WS$_2$ in P6$_3$/mmc, 2H, (0001)[2-1-10] shear, all other stress components relaxed
functional: r2SCAN+rVV10
gap between the layers (at 0% shear strain): 3.117 Å
gap between the layers (at 1.4% shear strain): 3.120 Å
gap between the layers (at 3.5% shear strain): 3.135 Å
gap between the layers (at 5.2% shear strain): 3.154 Å
gap between the layers (at 6.1% shear strain): 3.166 Å
gap between the layers (at 7% shear strain): 3.181 Å

HfS$_2$ in P-3m1, 1T polytype, uniaxial tension along [2-1-10], all other stress components relaxed
functional: r2SCAN+rVV10
remark: past the first instability in r2SCAN+rVV10
gap between the layers (at 25.6% tensile strain): 2.470 Å